Calculated properties

Q: What does SevenNet-l3i5 (machine-learned potential) give for TeS3 [Im-3m]?
A: The energy of mixing from Te and S in the Pm-3m structure is -52.78 meV/atom.

Task: estimate the SevenNet-l3i5 (machine-learned potential) result for Te5S3 [Pm-3m] (remark: doubtful: the cell and its end members may not have kept one structure).
Answer: energy of mixing from Te and S in the Pm-3m structure -10.99 meV/atom